Calculated properties

tetragonal Sr4Zn4BiAs3F4 (space group I4mm, #107) | HSE06 hybrid DFT | mixing enthalpy with respect to P4/nmm SrZnBiF and P4/nmm SrZnAsF 13.35 meV/atom